Computed values

When Ge2MgSe2Te [Immm, orthorhombic] is calculated with HISS+SOC, the calculated electronic band gap is 0.63 eV.
When Ag3H2F [Immm, orthorhombic] (at a pressure of 1.5 GPa) is calculated with HSEsol+SOC, the calculated electronic band gap is 0.00 eV.
When RbNaZnO2 [I4mm, tetragonal] is calculated with LDA, the calculated electronic band gap is 1.58 eV.
We ran rSCAN on Ti4GaGe [P4/mmm, tetragonal] (fixed V4GaGe cell) and found that its calculated electronic band gap is 0.00 eV.
When LuIn4GaN6 [C2/m] is calculated with RS-DDH, the calculated electronic band gap is 0.94 eV.
We ran TASK on FrKCl2 [R-3m, rhombohedral] and found that its calculated electronic band gap is 7.82 eV.
We ran r2SCAN on MgZnHfTiN4 [P2/m, monoclinic] ((001) in-plane biaxial strain of -1.2%) and found that its calculated electronic band gap is 1.04 eV.
When InB2P3 [P3m1, trigonal] is calculated with HSE06, the calculated electronic band gap is 0.00 eV.
We ran v2-sregTM on Zn5SSe2Te2 [I4mm, tetragonal] and found that its calculated electronic band gap is 0.00 eV.
We ran M08-HX on perovskite KMgF3 [Pm-3m] and found that its calculated electronic band gap is 12.78 eV.
We ran N12-SX on La4N2Se3 [C2/c, monoclinic] and found that its calculated electronic band gap is 2.44 eV.
When CdHgZn2Te4 [P-42m] is calculated with vdW-DF2, the calculated electronic band gap is 0.00 eV.